compound, symmetry, system, functional, "S (300 K, doping 1e+18 cm⁻³) [uV/K]", "S (300 K, doping 1e+19 cm⁻³) [uV/K]", "S (300 K, doping 1e+20 cm⁻³) [uV/K]", "S (300 K, doping 1e+21 cm⁻³) [uV/K]"
brownmillerite Sr2In2O5, #46, positive charge carriers (holes), r2SCAN with spin–orbit coupling, 537, 338, 143, 19